Pd2AuCu3 (space group P4/mmm), (110) surface, 6.4 Å film by HSE06 hybrid DFT → theoretical band gap 0.00 eV